DFT results

DFT (PBEsol) predicts that a neutral missing Se atom (VSe) in CuKSe (P6_3/mmc) (24 atoms per supercell, pure elements as reference) has a formation energy E_f of 4.28 eV. PET-OMAD-S (machine-learned potential) predicts that a neutral In vacancy (site 1 of 3) in Y2AuIn8 (P4/mmm) (33-atom cell, from the pure elements) has a formation energy E_f of 0.92 eV. hybrid DFT (HSE06) predicts that neutral interstitial Cu (Cu_i) in Pt2S2SeTe (Cm) (36 atoms per supercell, pure elements as reference) (remark: doubtful: it includes the strain energy of another functional's geometry) has a formation energy E_f of 1.37 eV. r2SCAN+rVV10 gives neutral Ta on the Mo site (Ta_Mo) in TaMo2VS8 (Imm2) (24 atoms per supercell, pure elements as reference) (remark: doubtful: it includes the strain energy of another functional's geometry) a formation energy E_f of -0.62 eV. OFR2 gives a neutral missing Ir atom (VIr) in IrNbTa2 (P4_2/mmc) (32 atoms per supercell, pure elements as reference) (remark: doubtful: it includes the strain energy of another functional's geometry) a formation energy E_f of 5.73 eV. hybrid DFT (HSE06) predicts that a neutral Ge interstitial in GeSi7 (P2/c) (32-atom cell, Si-rich) (remark: doubtful: it includes the strain energy of another functional's geometry) has a formation energy E_f of 3.97 eV. BEEF-vdW predicts that a neutral missing Au atom (VAu) in InAu2Gd (Fm-3m) (32 atoms per supercell, pure elements as reference) (remark: doubtful: it includes the strain energy of another functional's geometry) has a formation energy E_f of 0.76 eV. DFT (PBEsol) predicts that neutral Fe on the Rh site (FeRh) (next to 4 Fe and 8 Rh) in CoRh4Fe (Pmmm) (48 atoms per supercell, pure elements as reference) (remark: doubtful: the cell isn't fully relaxed) has a formation energy E_f of 0.19 eV.